{"compound": "CuZnBa2", "space_group": "No. 123", "system": "on the lattice of Ba2AuCu", "method": "DFT-r2SCAN", "DOS near EF (about ±0.2 eV) [states/eV per atom]": 1.084, "direction-averaged Drude plasma frequency [eV]": 4.689, "unscreened plasma energy in the basal plane [eV]": 4.648, "unscreened plasma frequency along c [eV]": 4.771, "direction-averaged ρλ [10⁻¹⁶ Ω m²]": 11.28, "ab-plane ρ × λ [10⁻¹⁶ Ω m²]": 11.07}
{"compound": "InPd7", "space_group": "No. 139", "method": "DFT (LDA)", "DOS near EF (about ±0.2 eV) [states/eV per atom]": 1.306}
{"compound": "NbHfN2", "space_group": "No. 164", "system": "on the lattice of HfZrN2", "method": "OFR2", "DOS near EF (about ±0.2 eV) [states/eV per atom]": 0.215}
{"compound": "Tl4As3Bi", "space_group": "No. 215", "method": "PBEsol+D3(BJ)", "DOS near EF (about ±0.2 eV) [states/eV per atom]": 0.123}